Computed values

Formula  Space group  Functional  Calculated band gap [eV]
cubic PbZrO3  Pm-3m  hybrid DFT (HSE06)  3.50